Calculated properties

When tetragonal titanium niobium oxide TiNbO4 (space group I-4m2, tetragonal) (+3.38% shear strain between [100] and [001]) is calculated with MACE-MPA-0 (machine-learned potential), the strain energy Es is 1.663 meV per atom and the σ_shear is 1.306 GPa.
When tetragonal Cd5S2Se2Te (space group I-4m2, tetragonal) (+1.5% biaxial strain in the (100) plane) is calculated with DFT-LDA, the strain energy Es is 3.285 meV per atom and the mean in-plane normal stress in the tension-positive convention is 1.291 GPa.
When Ca2Sc2CAs2 (space group P-6m2) (+3.6% uniaxial strain along [0001]) is calculated with r²SCAN, the strain energy Es is 10.40 meV per atom and the uniaxial stress (+ tensile, − compressive) is 3.882 GPa.
We ran DFT-LDA on greenockite (cadmium(II) sulfide) (+1.2% biaxial strain in the (0001) plane) and found that its strain energy Es is 2.107 meV per atom and its mean in-plane normal stress in the tension-positive convention is 1.228 GPa.
When WMoSe4 (space group P-6m2) (+2% biaxial strain in the (0001) plane) is calculated with PET-MAD-S 1.6+D3(BJ) (machine-learned potential), the strain energy Es is 10.26 meV per atom and the mean in-plane normal stress in the tension-positive convention is 3.853 GPa.
When Sn3SiGe4 (space group P3m1) (+1% biaxial strain in the (0001) plane) is calculated with PET-MAD-S 1.6 (machine-learned potential), the strain energy Es is 1.928 meV per atom and the mean in-plane normal stress in the tension-positive convention is 1.123 GPa.
When trigonal TiO2 (titania) (space group P3221, trigonal) (-0.8% biaxial strain in the (0001) plane) is calculated with GFN1-xTB (tight binding), the strain energy Es is 0.415 meV per atom and the mean in-plane normal stress in the tension-positive convention is -0.493 GPa.
When orthorhombic SnZnPAs (space group Pmm2, orthorhombic) (-1% uniaxial strain along [010]) is calculated with rev-vdW-DF2, the strain energy Es is 1.262 meV per atom and the uniaxial stress (+ tensile, − compressive) is -1.004 GPa.
When Na3ClI2 (space group P-3m1) (+3% biaxial strain in the (0001) plane, other dimensions held) is calculated with DFT-LDA, the strain energy Es is 8.130 meV per atom and the mean in-plane normal stress in the tension-positive convention is 1.497 GPa.
We ran MACE-MPA-0 (machine-learned potential) on trigonal SnSi5C6 (space group P3m1, trigonal) (-2% uniaxial strain along [1-100]) and found that its strain energy Es is 5.018 meV per atom and its uniaxial stress (+ tensile, − compressive) is -6.974 GPa.
We ran SevenNet-l3i5+D3(BJ) (machine-learned potential) on monoclinic Sn3Ge3N8 (space group Pm, monoclinic) (+0.75% biaxial strain in the (100) plane) and found that its strain energy Es is 0.677 meV per atom and its mean in-plane normal stress in the tension-positive convention is 1.002 GPa.
When alpha-cristobalite germanium oxide (-1.6% biaxial strain in the (001) plane) is calculated with GGA-PBE, the strain energy Es is 1.385 meV per atom and the mean in-plane normal stress in the tension-positive convention is -0.700 GPa.